{"formula": "hexagonal Gd5 Sn3", "sg": "P6₃/mcm, #193", "xc": "r2SCAN meta-GGA", "orbital-resolved DOS at E_F for Gd 5d (eV⁻¹ per Gd atom)": 0.41, "orbital-resolved DOS at E_F for Gd 4f (eV⁻¹ per Gd atom)": 0.004, "orbital-resolved DOS at E_F for Sn 5s (eV⁻¹ per Sn atom)": 0.002, "orbital-resolved DOS at E_F for Sn 5p (eV⁻¹ per Sn atom)": 0.059}
{"formula": "triclinic C₆H₅NO₇PbS", "sg": "P1̄, #2", "xc": "r2SCAN+rVV10 shifted to the HSE06 gap", "calculated absorption onset energy minus bandgap [eV]": 0.11, "photon energy at which the direct absorption coefficient reaches 10 μm⁻¹ [eV]": 3.01, "linear absorption coefficient (direct transitions, 589 nm) [per μm]": 0.00, "theoretical maximum power conversion efficiency of a 0.5 μm thick solar cell from direct absorption [%]": 4.5}